Calculated properties

Calculations on Sr2HfTiO6 (space group C2/m) with GGA-PBE yield a formation energy per atom of -3.27 eV atom⁻¹.